Calculated properties

(001) alpha-NaHg surface, film thickness 10.7 Å / PBEsol+D3(BJ) / work function Φ: 2.90 eV
CdSe [Fm-3m], (110) surface, 8.0 Å film / PBEsol / work function Φ: 5.02 eV
(110) δ-titanium dihydride surface, film thickness 14.1 Å / PBEsol / work function Φ: 3.23 eV
(010) Zr3RuW2Si3 surface [#38], film thickness 6.1 Å / PBE / work function Φ: 3.87 eV
In2GaAlO6 [#8], neutral Al-on-In antisite (7-fold site), pure-element reservoirs, 30-atom supercell / LDA (remark: doubtful: it includes the strain energy of another functional's geometry) / E_form: -3.41 eV
FeCoB2 [#26] / PBE / magnetization M: 0.28 μB/atom
InAlO3 [R3c], neutral O vacancy, 40-atom cell / PBEsol / calculated largest energy gap near the Fermi level: 1.626 eV / calculated energy gap between occupied and unoccupied states: 1.626 eV
KNaGeF6 [#216] / HSE06@PBE / calculated E_g (direct): 8.034 eV
(110) EuSrO2 surface [#123], film thickness 10.3 Å / r²SCAN (remark: doubtful) / work function Φ: 2.20 eV
Pd2Au3Cu2Si3 [#10] / PBEsol / atomic volume: 15.2 A^3/atom
wurtzite InAs [P63mc], (10-10) surface, 7.4 Å film / r²SCAN / average nearest-neighbor distance: 2.599 angstrom / slab thickness between the outermost nuclei: 5.610 angstrom / closest atom–atom distance: 2.561 angstrom
Ga2SeS [#156], sheet, 1-layer slab / PET-OMAD-S+D3(BJ) (machine-learned potential) / formation enthalpy: -0.53 eV atom⁻¹
PdNiGeSi [#31] / MACE-MPA-0 (machine-learned potential) / lowest optical phonon frequency at Γ (imaginary shown as negative): 88.35 cm^-1
(11-20) O3-sodium cobalt oxide surface, film thickness 10.1 Å / PBE (remark: doubtful: it includes the strain energy of another functional's geometry) / γ_surf: 1.58 J m⁻²
zinc telluride (ZnTe), (110) film, ~9 Å thick, outermost Te replaced by Se / HSE06@PBE / calculated E_g (direct): 2.072 eV
GeSb2Se2Te2, neutral Se vacancy (next to 3 Sb) in a sheet, 28-atom cell / HSE06 (remark: doubtful) / electron affinity: 5.68 eV